Calculated properties

Within a mean-field microkinetic model on r2SCAN+rVV10//rev-vdW-DF2 (worse than guessing on published processes), MoSi2 growth on Si-terminated h-MoSi2(10-11) by thermal ALD with sequential Mo(PF3)6 and Si3H8 pulses (doses: 10 Pa for 2 s then 100 Pa for 10 s, with 5 s purges) (remark: this model missed its lab check; no growth of MoSi2; that may be false, as this functional puts deposition too far uphill) is found to have a net GPC (Mo, 400 °C) of 0.00 atoms/nm² and a net GPC (Si, 400 °C) of 0.00 atoms/nm². the Mo((CH3)3CN)2(N(CH3)2)2/purge/H2O/purge sequence for thermal ALD of Mo on Mo(110) (doses: 10 Pa for 2 s then 100 Pa for 10 s, with 5 s purges) was studied in a mean-field microkinetic model on optB88-vdW//rev-vdW-DF2 (worse than guessing on published processes) (remark: this model missed its lab check; the model has no sink for the precursor's carbon, so any that stays limits growth; saturation is unsure, as dense layers rebuild the surface; no growth of Mo, with solid MoC favoured; that may be false, as this functional puts deposition too far uphill), where its net GPC (Mo, 300 °C) equals 0.0069 atoms/nm².